Na₂TlAs in P2₁/m, Pb replacing Na (next to 4 As, 5 Na and 3 Tl), substituted fraction x = 1/24 / SOGGA (remark: doubtful: it includes the strain energy of another functional's geometry) / substitution energy: 0.9 eV